Formula	Space group	Theory	Remark	Result	measured
TiSi4C5	R3m	PET-OMat-S (machine-learned potential)	-	elastic stiffness constant C44 62.09 GPa	-
TiSi6C7	R3m	SevenNet-0+D3(BJ) (machine-learned potential)	-	elastic stiffness constant C44 63.21 GPa; Poisson's ratio (Hill) 0.312	-
Pb3S2Se	P-3m1	DFT-LDA	doubtful	elastic stiffness constant C44 54.85 GPa; Poisson's ratio (Hill) 0.266; polycrystalline longitudinal sound velocity 3.607 km/s; transverse sound velocity v_t of the polycrystalline aggregate 2.036 km/s; Debye temperature (elastic) 228.5 K	-
Mo2WC3	P-6m2	PET-OMat-S (machine-learned potential)	-	elastic stiffness constant C44 223.3 GPa	-
ferroelectric LiTaO3	R3c	GGA-PBEsol	-	elastic stiffness constant C44 92.38 GPa; Poisson's ratio (Hill) 0.219; polycrystalline longitudinal sound velocity 5.748 km/s; transverse sound velocity v_t of the polycrystalline aggregate 3.449 km/s; Debye temperature (elastic) 518.7 K	C44 96 GPa, Poisson's ratio 0.207 (trigonal, 298 K, Hill average of single-crystal elastic constants), longitudinal speed of sound 6.19 km/s (acoustic velocity for backward Brillouin scattering), transverse speed of sound 3.514 km/s (trigonal, 298 K, Hill average of measured adiabatic single-crystal elastic constants), Debye temperature 452 K (diffraction, tantalum-rich crystal, X-ray Debye-Waller factor)
SnZn2SiO6	R-3	MACE-MPA-0 (machine-learned potential)	-	elastic stiffness constant C44 13.86 GPa; highest zone-center phonon frequency of the computed cell 729.8 cm-1; Poisson's ratio (Hill) 0.400; polycrystalline longitudinal sound velocity 5.914 km/s; transverse sound velocity v_t of the polycrystalline aggregate 2.412 km/s; Debye temperature (elastic) 369.4 K	-
WSiC2	R3m	SevenNet-l3i5 (machine-learned potential)	-	elastic stiffness constant C44 46.69 GPa; Poisson's ratio (Hill) 0.365	-
TiK2F6	P-3m1	GGA-PBE	-	elastic stiffness constant C44 8.17 GPa; Poisson's ratio (Hill) 0.305; polycrystalline longitudinal sound velocity 3.927 km/s; transverse sound velocity v_t of the polycrystalline aggregate 2.079 km/s; Debye temperature (elastic) 277.3 K	-